Calculated properties

## monoclinic NiZnAl2 in P21/m, monoclinic
BLYP results
remark: doubtful: it includes the strain energy of another functional's geometry
ΔEf: -0.28 eV per atom